an optimally tuned hybrid (PBE-based) gives lithium tetrafluoroborate (I4₁/a) a calculated excess of the least direct gap over the band gap, by the optimally tuned hybrid of 0.26 eV, a tuned share of exact exchange at short range of 49.9 % and a spread of the Wannier function that it's tuned on of 1.12 Å².

r²SCAN+rVV10 gives SnCePN (R3̄m) a volume of 21.1 Å³ per atom.

r²SCAN+rVV10 predicts that Bi₁₀Mn₇Gd₃ (R3̄m) has a calculated band gap of 0.00 eV.

r²SCAN+rVV10 predicts that monoclinic niobium ditelluride (without spin polarization) has a formation energy of -0.55 eV per atom.